1. glassy InGaZnO4, O atom (bonded to 1 In and 2 Ga; 2.76 Å from the defect) at interstitial H (charge +1; as a hydroxyl; nearest metals Ga at 2.4 Å, Ga at 2.5 Å, In at 2.5 Å, In at 2.6 Å and Zn at 3.3 Å): r²SCAN (remark: not checked against measurements; a learned potential made the glass; without the cell's charged background, about 0.2 eV higher per unit of positive charge; with the core hole its sign may differ) initial-state O 1s binding-energy shift (relative to its element's mean in the defect-free film) 0.35 eV, initial-state O 1s binding-energy shift (relative to the same atom without the defect) 0.10 eV